Computed values

[r2SCAN] YPt2Si(211) surface [Pnma]: surface formation energy = 1.42 J/m²
[r2SCAN] Sr2Ga2TaSbO10 [P2/c]: enthalpy of formation = -2.61 eV per atom
[r2SCAN+rVV10] Hf3AlN [Cmcm]: crystal density = 11.61 g/cc, energy relative to competing phases = -34 meV per atom, atomization energy per atom = 6.80 eV per atom, DOS(EF) = 0.46 per eV per atom; vs lab value: Hf3AlN (phase not stated): density 11.2 g/cm³ (ceramic)
[PBEsol] beta-nickel monoaluminide: net magnetic moment μ = 0.00 μB/atom
[r2SCAN] LaZrIr [P4/nmm], element: O: mean oxygen binding energy at interstitial sites = 5.33 eV, relative volume change on filling with oxygen = 5.8 %, moles of O atoms taken up per mole of host formula units = 1
[r2SCAN] Mn6FeCo5(123) surface [Immm]: surface formation energy = 2.38 J/m²
[r2SCANh, of the electrons alone, at long wavelengths] lithium nitrate (LiNO3) [R-3c]: birefringence = 0.260, refractive index n = 1.586; vs lab value: refractive index 1.435 (trigonal, at 589 nm, least principal value)
[r2SCAN+rVV10] Ti2Ni-type Mg2Pd: B0 = 77 GPa
[ensemble Monte Carlo (on r2SCAN's valleys corrected by HSE06)] AgCdAlTe3 [Cm]: percentage fall in electron velocity from its maximum on doubling the field = 20 %, maximum of the electron velocity–field curve = 1.34 10⁷ cm/s, field E at which electron vd reaches 90% of v_max = 11 kV/cm, μe along the field (Monte Carlo) = 1400 cm2/V·s, field strength at which the electron drift velocity vd peaks = 15 kV/cm, ensemble-averaged electron energy at a field strength of 20 kV/cm = 0.209 eV
[r2SCAN] SmPd2Ga2 [I4/mmm] (remark: 4f moments left out): net magnetic moment μ = 0.00 μB/atom
[r2SCAN] Mn12Ge5 [R32]: enthalpy of formation = -0.14 eV per atom
[r2SCAN+rVV10] Ga4Se3S2 [C2/m]: crystal density = 5.36 g/cc, energy relative to competing phases = 196 meV per atom, atomization energy per atom = 3.47 eV per atom, DOS(EF) = 0.18 per eV per atom
[r2SCAN+rVV10] AsPO5 [P2_12_12_1]: lowest zone-center optical phonon frequency = 51 cm⁻¹, max. Gamma-point phonon frequency (incl. LO/TO splitting) = 1184 cm⁻¹
[the Bethe-Salpeter equation (on r2SCAN's bands)] Sc2GeO5 [C2/c]: BSE binding energy of the lowest singlet exciton = 0.841 eV, singlet–triplet energy gap ΔEST = 73.2 meV, oscillator strength f of the lowest-energy bright exciton, maximized over light polarization = 1.2 per nm³, total oscillator strength of the lowest bright exciton = 0.40 per nm³, splitting between the lowest singlet and the first non-dark singlet = 0.000 meV, energy of the first bright exciton relative to the lowest singlet exciton = 0.000 meV
[r2SCAN+rVV10] Cu2Ga2Se3S [C2]: κL along the highest-κ direction at room temperature (r2SCAN, BTE) = 8.11 W m-1 K-1
[Boltzmann equation in r2SCAN] LiLa2NbO6 [P21/c]: fraction of the phonon thermal conductivity carried by interband tunneling at room temperature (r2SCAN BTE) = 25.00 %, κph anisotropy ratio (max/min, 300 K, r2SCAN-BTE) = 1.39, lowest directional κL at room temperature (r2SCAN, phonon BTE) = 1.63 W m-1 K-1, mean relative spectral width of the phonon modes at room temperature from Boltzmann transport theory at the r²SCAN level = 5.50 %, directionally averaged lattice contribution to the thermal conductivity at room temperature (DFT, r2SCAN) = 2.02 W m-1 K-1
[r2SCANh] stannite copper zinc germanium sulfide [I-42m]: static k value = 9.2
[r2SCAN] PdCu4 [P42/m]: B0 = 168 GPa
[r2SCAN] Y3IrGa3 [Cmcm]: crystal density = 7.43 g/cc, energy relative to competing phases = 57 meV per atom, atomization energy per atom = 4.79 eV per atom, DOS(EF) = 0.61 per eV per atom
[r2SCAN] V4O7 [P-1]: crystal density = 4.76 g/cc, energy relative to competing phases = -4 meV per atom, atomization energy per atom = 6.17 eV per atom; vs lab value: cohesive energy 6.0567 eV per atom (triclinic, 0 K)
[r2SCAN] Zn4Al2O7 [P63/mmc]: enthalpy of formation = -2.21 eV per atom
[r2SCAN] Cu2ZnGeTe4(010) surface [Pmn2_1]: ionisation energy = 4.64 eV
[r2SCAN] Zr2Ga(111) surface [I4/mcm]: workfunction = 3.80 eV
[r2SCAN] Mg4VO5 [I4/m]: enthalpy of formation = -2.81 eV per atom
[r2SCAN] Y3SnC [Pm-3m]: degree of cancellation of the positive thermal expansivity contribution by negative-γ phonon modes at room temperature (r2SCAN meta-GGA) = 0.00 %, mean linear thermal expansion coefficient at room temperature within the full quasi-harmonic approximation (r2SCAN) = 9.1 ppm/K
[r2SCAN] luzonite Ga0.75Al0.25As [P-43m]: net magnetic moment μ = 0.00 μB/atom
[an optimally tuned hybrid (PBE-based)] ordered In0.875Ga0.125P [F-43m]: tuned SR EXX fraction = 23.5 %, spread Ω of the Wannier function used in the optimal tuning = 3.72 Å²
[PBEsol] half-Heusler TiNiSb: B0 = 141 GPa
[r2SCAN] Tb2RhAl3 [P6_3/mmc]: enthalpy of formation = -0.79 eV per atom
[r2SCAN] EuPaS4 [I41/amd]: calculated Eg = 0.12 eV
[r2SCAN] Sc3IrZn2(151) surface [Cmmm]: workfunction = 3.75 eV
[r2SCAN] HfTi5C5 [C2/m]: electrical resistivity due to phonon scattering at room temperature along the least resistive direction = 23.90 uOhm cm